First-principles data

Formula & System & Method & Remark & Intrinsic-atomic-orbital (IAO) charge of W (ground state) [e] \\
\hline
a-Al$_2$O$_3$ on a-InGaZn$_4$O$_7$ & added W atom (bonded to 6 O at 1.77 to 2.12 Å; 2.7 Å into the amorphous InGaZn4O7 from the interface) at W on Zn's site with added H (charge +5; 1.9 Å into the amorphous InGaZn4O7 from the interface) in a stack & HSE06 & one small model of the interface; includes a wider rearrangement of the stack; an unsure alignment & 1.98 \\